Calculated properties

Calculations on Mg$_2$Ge$_3$O$_8$ in P6$_3$mc with Boltzmann equation in the hybrid HSE06 yield a proportion of lattice thermal conductivity due to interband phonon tunnelling at 300 K (Boltzmann transport, HSE06) of 4.12 %, a HSE06 anisotropy ratio (max/min) of the lattice thermal conductivity at 300 K of 1.63, a HSE06 lattice thermal conductivity along the least conductive direction at 300 K of 9.63 W m⁻¹ K⁻¹, a mean fractional phonon linewidth ⟨Γ/ω⟩ at T = 300 K from HSE06 of 1.4 % and a mean phonon thermal conductivity at 300 K from Boltzmann transport with the HSE06 hybrid functional of 13.68 W m⁻¹ K⁻¹.

With Boltzmann equation in the hybrid HSE06, we obtain for La$_4$O$_4$S$_3$ in Amm2 a proportion of lattice thermal conductivity due to interband phonon tunnelling at 300 K (Boltzmann transport, HSE06) of 3.93 %, a HSE06 anisotropy ratio (max/min) of the lattice thermal conductivity at 300 K of 2.14, a HSE06 lattice thermal conductivity along the least conductive direction at 300 K of 3.39 W m⁻¹ K⁻¹, a mean fractional phonon linewidth ⟨Γ/ω⟩ at T = 300 K from HSE06 of 1.9 % and a mean phonon thermal conductivity at 300 K from Boltzmann transport with the HSE06 hybrid functional of 5.49 W m⁻¹ K⁻¹.